Calculated properties

[RPBE] a Si dangling bond (backed by three N) near the interface of Si3N4 on the polar faces of Al0.25Ga0.75N, 1.0 Å into the amorphous Si3N4 from interface 2, the N face, (000-1), of Al0.25Ga0.75N against Si3N4, total charge 0, reaction: Si• + HF → Si-F + H (remark: one path at one site in one model; the released atom ends up bonded, not free; the start was held apart, and is no minimum; not checked against measurements): energy of the initial state relative to the neutral dangling bond alone and HF in the gas = 0.03 eV